AlCoFe7Nb3 [P3m1] / DFT (r2SCAN) / magnetic moment: 1.37 μ_B/atom
NiRhTaZn [F-43m] / DFT (r2SCAN) / enthalpy of formation: -0.38 eV atom⁻¹
AgHf4N3 [R-3m] / DFT (r2SCAN) / ⟨q_Bader⟩(Ag): -1.03 e / ⟨q_Bader⟩(Hf): 1.76 e / ⟨q_Bader⟩(N): -2.01 e
B3Ni5 [I4/mcm] / DFT (r2SCAN) / volume-normalized absorption cross section of a small nanosphere in water (400–700 nm): 22 μm²/μm³ / volume-normalized absorption cross section of a small nanosphere in water (700–1350 nm): 4.1 μm²/μm³
AlAu3Ga4Sr2 [P-4m2] / DFT (r2SCAN) / imaginary part of the dielectric constant due to interband transitions at 0.5 eV: 78 / imaginary part of the dielectric constant due to interband transitions at 0.75 eV: 41 / imaginary part of the dielectric constant due to interband transitions at 1 eV: 26 / imaginary part of the dielectric constant due to interband transitions at 1.25 eV: 20 / imaginary part of the dielectric constant due to interband transitions at 1.5 eV: 17 / imaginary part of the dielectric constant due to interband transitions at 2 eV: 18
HfNi9Ti2 [P4/mmm] / DFT (r2SCAN) / density of states at the Fermi energy including spin-orbit interaction: 0.16 per eV per atom / cohesive energy with SOC: 5.15 eV atom⁻¹
GaIn5Pd6 [Cmmm] / DFT (r2SCAN) / Ga-site V_zz: 1.39 ×10²¹ V/m² / (V_xx − V_yy)/V_zz at the Ga site: 0.20 / Ga NQCC (absolute value): 5.75 MHz / highest-frequency Ga NQR line: 2.89 MHz
FOV [Pmn21] / r2SCAN+U / hole effective mass along [001]: 1.3 m₀ / effective mass of holes in the a direction: 2.1 m₀ / b-axis hole mass m_h,b: 6.4 m₀
Ge3InMg4Sr2 [P-4m2] / DFT (r2SCAN) / enthalpy of formation: -0.47 eV atom⁻¹
GeO4V [Cmmm] / r2SCAN+U / second-order elastic constant C44: 145 GPa / second-order elastic constant C55: 178 GPa / second-order elastic constant C66: 75.5 GPa
IrMg2 [Cmcm] / DFT (r2SCAN) / bare plasma frequency ω_pl: 4.76 eV / rms Fermi velocity ⟨v_F²⟩^(1/2): 7.21 ×10⁵ m/s / interconnect figure of merit ρλ: 16.4 ×10⁻¹⁶ Ω m² / lowest plasma frequency ω_p: 3.85 eV / largest intraband plasma frequency: 5.79 eV / resistivity–mean free path product along the best axis: 11.4 ×10⁻¹⁶ Ω m²
Cs6Au3HBr2 [C2/m] / r2SCAN+rVV10 / calculated minimum vertical gap between the valence and conduction bands: 2.72 eV / calculated band gap including spin-orbit coupling: 2.61 eV